Simulation summary

Crystal  Space group  Theory  ΔE_mix vs. I4/mcm KHI2 and I4/mcm RbHI2 [meV atom⁻¹]
KRbH2I4  I422  r²SCAN-L  1.979